monoclinic zirconia (P2$_1$/c), C-Ga pair (C$_{O}$–Ga$_{Zr}$), charge +2, spin 1/2, on the O site with 3 Zr at a mean 2.09 Å, about C1 symmetry, nucleus: Zr with 6 O at 2.02 to 2.28 Å and 1 C at 2.68 Å, 2.68 Å from the atom with the most spin
functional: DFT-HSE06
quadrupole coupling eQVzz/h of ⁹¹Zr: -61.3 MHz
field-gradient asymmetry η: 0.22
net spin on the atom (in its Voronoi cell): 0.146 electrons
net s spin on the atom (in its PAW sphere): 0.009 electrons
net p spin on the atom (in its PAW sphere): 0.003 electrons
net d spin on the atom (in its PAW sphere): 0.075 electrons